Task: estimate the DFT (r2SCAN) result for KCuThS₃ [Cmcm].
Answer: net magnetic moment μ 0.00 μ_B/atom

Task: estimate the DFT (r2SCAN) result for K₂Bi₇ [P3̄m1].
Answer: net magnetic moment μ 0.00 μ_B/atom

Q: What does DFT-PBE give for Nb2VRu [P4/mmm]?
A: The net magnetic moment μ is 0.00 μ_B/atom.

Task: estimate the DFT (r2SCAN) result for Sc2Mo3GaSi3 [P-1].
Answer: net magnetic moment μ 0.00 μ_B/atom

Task: estimate the r²SCAN+rVV10 result for Rb₂NaAlCl₆ [Fm3̄m].
Answer: net magnetic moment μ 0.00 μ_B/atom

Task: estimate the DFT-PBEsol result for ZrTi2Hg [P42/mmc].
Answer: net magnetic moment μ 0.00 μ_B/atom

Q: What does DFT-PBEsol give for Sr2Cu2Hg [R-3m]?
A: The net magnetic moment μ is 0.00 μ_B/atom.

Task: estimate the DFT (r2SCAN) result for CaNiCd2 [Cmcm].
Answer: net magnetic moment μ 0.00 μ_B/atom